DFT results

- bare TiN(100), reaction CCTBA → Co2(CO)6* + C6H10* (CCTBA = dicobalt hexacarbonyl tert-butylacetylene) at a full inhibitor layer of aniline (bound by aniline → C6H6N* + ½ H2; 4.5 per nm²), 1.78 nm² cell, gas at 10 Pa: transition-state theory on rev-vdW-DF2//r²SCAN+rVV10 (remark: not checked against measurements; a surface atom is drawn up, over an unknown barrier; from a constrained structure, not a true saddle; its electronic state is in doubt; the final products' energy is unknown; the inhibitors move aside, over an unknown barrier; with estimated vibrations) log10 of the net rate per site in s⁻¹, ignoring competing reactions (150 °C) -63.9, log10 of the net rate per site in s⁻¹, ignoring competing reactions (250 °C) -52.1, log10 of the net rate per site in s⁻¹, ignoring competing reactions (350 °C) -44.1
- amorphous SiO2 surface with 4.1 F atoms per nm², methoxo(methyl)bis(methylcyclopentadienyl)hafnium adsorbed, surface cell area 1.45 nm²: transition-state theory on optB88-vdW//r²SCAN+rVV10 (remark: not checked against measurements; one patch of a glass that a learned potential made; the adsorbed molecule has a nearly broken bond; the slab has a lower form) log10 of the rate constant of molecular desorption in s⁻¹ (150 °C) 11.0, log10 of the rate constant of molecular desorption in s⁻¹ (250 °C) 13.0
- a-HfO2 slab with 6.7 surface OH per nm², (cyclopentadienyl)tris(dimethylamido)zirconium adsorbed on a full inhibitor layer of butanethiol (bound by BuSH + OH* → C4H9S* + H2O; 3.3 per nm²), 1.19 nm² periodic slab, gas held at 10 Pa: transition-state theory on optB88-vdW//r²SCAN+rVV10 (remark: not checked against measurements; one patch of a glass that a learned potential made; with estimated vibrations) log10 of the equilibrium fractional coverage by the intact molecule, ignoring reactions (250 °C) -5.4
- bare W(110) slab, tetrakis(dimethylamido)hafnium adsorbed on a full inhibitor layer of pentanenitrile (bound by BuCN → C5H8N* + ½ H2; 2.7 per nm²), less one molecule per cell,, surface cell area 1.48 nm²: transition-state theory on r²SCAN+rVV10 (remark: not checked against measurements; with estimated vibrations) Arrhenius activation energy of molecular desorption (250 °C) 0.95 eV, log10 of the prefactor of molecular desorption in s⁻¹ (250 °C) 19.1, log10 of the rate constant of molecular desorption in s⁻¹ (150 °C) 7.8, log10 of the rate constant of molecular desorption in s⁻¹ (250 °C) 10.0, log10 of the rate constant of molecular desorption in s⁻¹ (350 °C) 11.4